Calculated properties

tetragonal Zr2SnSiTe2 [P-4m2], zirconium-site hafnium, 1 in every 8 substituted | r2SCAN | energy of substitution: 0.49 eV
tetragonal MgV2Ga4 [I4/mmm], vanadium-site zirconium, 1 in every 8 substituted | PBEsol (remark: doubtful: the cells may be in different spin or electronic states, so their differences needn't come from the stated change) | energy of substitution: -0.14 eV
tetragonal HfNi4Al3 [P4/mmm], aluminum-site lead (site 3 of 3), 1 in every 12 substituted | r2SCAN | energy of substitution: 2.63 eV
rhombohedral RhCr3S6 [R-3], chromium-site tin (site 2 of 2), 1 in every 9 substituted | PET-OMat-S (machine-learned potential) | energy of substitution: 1.31 eV
γ′-TaCo3, tantalum-site gallium, 1 in every 8 substituted | MACE-MPA-0 (machine-learned potential) | energy of substitution: 0.88 eV
orthorhombic Sr2SnSe4 [Ama2], selenium-site phosphorus (4-fold site), 1 in every 16 substituted | PET-OMat-S (machine-learned potential) | energy of substitution: 2.24 eV
trigonal PuH3 [P-3m1], plutonium-site hafnium, 1 in every 12 substituted | LDA | energy of substitution: -0.63 eV
hexagonal WAl5 [P6_322], tungsten-site ruthenium, 1 in every 6 substituted | OFR2 (remark: doubtful: it includes the strain energy of another functional's geometry) | energy of substitution: -0.68 eV
Ga5N2PAs2 [R3m], Te substituting for As (site 2 of 2), 1 in 8 | mBEEF (remark: doubtful: it includes the strain energy of another functional's geometry) | energy of substitution: 1.03 eV
rhombohedral Li2MgCoF6 [R3], lithium-site lead (6-fold site), 1 in every 8 substituted | LDA (remark: doubtful: it includes the strain energy of another functional's geometry) | energy of substitution: 3.68 eV
tetragonal LaCoBN [P4/nmm], boron-site carbon, 1 in every 8 substituted | PBEsol | energy of substitution: 0.88 eV
HfMoSn2Se8, tin-site bismuth in a sheet, 1 in every 6 substituted | PBEsol (remark: doubtful: a reported test of magnetic order or of stability may not show what is said of it) | energy of substitution: 0.27 eV
AgAl [Fd-3m], Ge substituting for Al, 1 in 16 | AM05 (remark: doubtful: it includes the strain energy of another functional's geometry) | energy of substitution: 0.30 eV
monoclinic Ba2HfSe4 [P2_1/m], hafnium-site tantalum, 1 in every 4 substituted | HSE06 (remark: doubtful: it includes the strain energy of another functional's geometry) | energy of substitution: 2.39 eV
hexagonal Ti6PtSn2 [P-62m], tin-site lead, 1 in every 6 substituted | r2SCAN | energy of substitution: 0.76 eV
orthorhombic PdHgRh2O6 [Cmmm], oxygen-site phosphorus (2-fold site), 1 in every 18 substituted | r2SCAN | energy of substitution: 1.88 eV